Calculations on MgCdMn<sub>4</sub>Te<sub>6</sub> (space group #156) with r²SCAN (remark: not the ground state; without LO-TO splitting) yield a highest-frequency Γ mode without LO–TO splitting of 270 cm⁻¹.
Calculations on Cd4SSe3 (space group R3m) (+1% biaxial strain in the (0001) plane) with HISS yield a calculated minimum vertical band gap of 1.956 eV, an E<sub>strained</sub> − E<sub>unstrained</sub> of 1.665 meV per atom and a mean biaxial stress (tension positive) of 0.960 GPa.